[PET-OMAD-S (machine-learned potential)] YGa2 (P6/mmm, no. 191) (remark: without LO-TO splitting): highest Γ-point phonon frequency = 275 1/cm
[LDA] BaSr3N2Br2 (Pm, no. 6): volume = 24.1 Å^3/atom
[PBEsol] ordered Sc0.5In0.5N (P4/mmm, no. 123) (remark: doubtful): ε(0) = 62.6
[PBEsol+D3] NaCl-type MgSe: theoretical lowest direct bandgap = 2.656 eV [measured: MgSe (zinc blende, F-43m): band gap = 4.05 eV (300 K)]
[PBEsol] Cu3Au-type HfIr3 (remark: without LO-TO splitting): highest Γ-point phonon frequency = 179 1/cm
[r²SCAN] B2 RuAl (Pm-3m, no. 221): DOS near EF (about ±0.2 eV) = 0.767 states/eV per atom, mean Fermi speed = 5.739 10⁵ m/s
[PBEsol] T2-MgAl2C2: average electron effective mass = 0.35 m_0
[LDA] Sc3PbS4 (Pm-3m, no. 221): DOS near EF (about ±0.4 eV) = 0.510 states/eV per atom, G_VRH = 51.78 GPa, Hill-averaged Young's modulus = 131.9 GPa, Poisson's ratio (Voigt–Reuss–Hill average) = 0.274, longitudinal sound velocity vl (polycrystalline) = 5.652 km s⁻¹, polycrystalline shear wave velocity = 3.154 km s⁻¹